{"compound": "Cs2AuCuSe2", "space_group": "C2/m", "system": "(010) surface, 10.8 Å film", "method": "r2SCAN meta-GGA", "surface energy [J/m²]": 0.27}
{"compound": "monoclinic TaAg2Pt2", "space_group": "Cm", "method": "DFT (PBEsol)", "bulk modulus [GPa]": 208}
{"compound": "Co3Ga2Al2", "space_group": "R-3m", "method": "SevenNet-0 (machine-learned potential)", "elastic constant C44 [GPa]": 34.57, "Poisson's ratio (Hill average)": 0.360, "longitudinal speed of sound in a polycrystal [km/s]": 5.635, "transverse speed of sound in a polycrystal [km/s]": 2.632, "elastic Debye temperature [K]": 375.0}
{"compound": "(1 0 0)-oriented tetragonal Ba4Bi2O surface", "space_group": "I4mm", "system": "slab thickness = 7.8 Å", "method": "SevenNet-0 (machine-learned potential)", "surface energy [J/m²]": 0.33}
{"compound": "triclinic Pt8Al2Si", "space_group": "P-1", "system": "Ag_{Pt} (10-fold site), on 1 of 24 sublattice sites", "method": "HSE06 hybrid DFT", "density of states within about 0.4 eV of the Fermi level [states/eV per atom]": 0.295}
{"compound": "tetragonal TlAlPo2", "space_group": "I4/mcm", "method": "PET-MAD-S 1.6 (machine-learned potential)", "volume [Å³ per atom]": 34.7}
{"compound": "(1 1 0)-oriented tetragonal Ba2SrCa surface", "space_group": "P4mm", "system": "slab thickness = 13.5 Å", "method": "r2SCAN+D3(BJ)-ATM+SOC", "remark": "doubtful: it includes the strain energy of another functional's geometry", "surface energy [J/m²]": 0.42}
{"compound": "wolframite-type scandium tantalate", "system": "Ga_{Ta}, on 1 of 4 sublattice sites", "method": "r2SCAN+D3(BJ)", "net spin moment of the cell [μB]": 2, "largest spin moment on one atom [μB]": 0.748}
{"compound": "Ti3AuC", "space_group": "Pm-3m", "system": "Mg substituting for Ti, 1 in 21", "method": "HSE06 hybrid DFT", "density of states within about 0.4 eV of the Fermi level [states/eV per atom]": 0.283}
{"compound": "(1 0 0)-oriented orthorhombic InGa4AsSb4 surface", "space_group": "Imm2", "system": "slab thickness = 6.5 Å", "method": "r2SCAN+SOC", "remark": "doubtful: it includes the strain energy of another functional's geometry", "surface energy [J/m²]": 0.58}
{"compound": "Gd2B3C2", "space_group": "Cmmm", "method": "DFT (PBEsol)", "lattice constant a [Å]": 3.383, "lattice constant b [Å]": 13.65, "lattice constant c [Å]": 3.665, "density [g/cm³]": 7.281, "mean distance to the nearest neighbour [Å]": 1.777, "shortest distance between two atoms [Å]": 1.441}
{"compound": "trigonal In2Ga4P5As", "space_group": "P3m1", "system": "Pb_{Ga} (site 2 of 4), 6.25% Pb substitution", "method": "EV93", "remark": "doubtful: the moment doesn't fit the electron count, so bands are partly filled on this k-mesh", "net spin moment of the cell [μB]": 0.760, "largest spin moment on one atom [μB]": 0.093}